Task: estimate the harmonic transition-state theory on r2SCAN+rVV10//rev-vdW-DF2 result for surface decomposition of SiCl2I2* to SiCl2I* + I* on the Si termination of tetragonal-phase WSi2(112) (remark: the same calculation in rev-vdW-DF2 missed its lab check on barriers; an adsorbate has partly split).
Answer: log10 of the forward rate constant in s⁻¹ (200 °C) 11.7, log10 of the forward rate constant in s⁻¹ (300 °C) 11.7 and log10 of the forward rate constant in s⁻¹ (400 °C) 11.8

Task: estimate the harmonic transition-state theory on rev-vdW-DF2 result for the reaction WH2Cp2* + H* → WHCp2* + H2* on W(110) (remark: this method missed its lab check on barriers; the barrier may be far too high, as the path may not begin at the reactant's lowest pose).
Answer: log10 of the forward rate constant in s⁻¹ (200 °C, per site at unit coverages) -43.6, log10 of the forward rate constant in s⁻¹ (300 °C, per site at unit coverages) -33.3, log10 of the forward rate constant in s⁻¹ (400 °C, per site at unit coverages) -26.0 and log10 of the backward rate constant in s⁻¹ (300 °C, per site at unit coverages) -27.0

Task: estimate the harmonic transition-state theory on r2SCAN+rVV10//rev-vdW-DF2 result for the reaction Si3H8* → SiH3SiH2SiH2* + H* on Ni/Si-terminated NiSi(111) precovered with 2.6 Si per nm² (1.16 nm² cell) (remark: the same calculation in rev-vdW-DF2 missed its lab check on clean surfaces' barriers).
Answer: log10 of the forward rate constant in s⁻¹ (200 °C) 7.9, log10 of the forward rate constant in s⁻¹ (300 °C) 8.5, log10 of the forward rate constant in s⁻¹ (400 °C) 8.9, log10 of the backward rate constant in s⁻¹ (300 °C, per site at unit coverages) 0.8 and log10 of the reaction probability per collision from the gas (300 °C) -3.9

Q: What does harmonic transition-state theory on rev-vdW-DF2 give for the reaction HN(CH3)2* → N(CH3)2* + H* on Si-terminated hexagonal MoSi2(10-11) (remark: this method missed its lab check on barriers)?
A: The log10 of the forward rate constant in s⁻¹ (200 °C) is 5.6, the log10 of the forward rate constant in s⁻¹ (300 °C) is 6.9, the log10 of the forward rate constant in s⁻¹ (400 °C) is 7.9, the log10 of the backward rate constant in s⁻¹ (300 °C, per site at unit coverages) is 3.8 and the log10 of the reaction probability per collision from the gas (300 °C) is -0.2.